Calculated properties

Formula	Functional	Common logarithm of the rate constant of the back reaction in s⁻¹ per site, at 300 °C and unit coverages	Reactive sticking coefficient at 300 °C (log10)
the reaction HCHO* → HCO* + H* on Cu(111)	harmonic transition-state theory on RPBE//rev-vdW-DF2	8.6	-12.5